We ran DFT (LDA) on Ti$_{2}$Pt$_{2}$GeSi (P-4m2) and found that its elastic constant C$_{13}$ is 151.6 GPa, its elastic constant C$_{33}$ is 245.5 GPa, its elastic constant C$_{44}$ is 93.71 GPa, its isotropic Poisson ratio (VRH) is 0.328, its longitudinal wave speed c$_{L}$ in a polycrystal is 5.324 km/s and its transverse wave speed c$_{T}$ in a polycrystalline solid is 2.694 km/s.

When CdZrO3 (R3c) is calculated with vdW-DF2, the elastic constant C$_{13}$ is 96.44 GPa, the elastic constant C$_{33}$ is 178.6 GPa, the elastic constant C$_{44}$ is 62.23 GPa, the isotropic Poisson ratio (VRH) is 0.309, the longitudinal wave speed c$_{L}$ in a polycrystal is 6.195 km/s and the transverse wave speed c$_{T}$ in a polycrystalline solid is 3.259 km/s.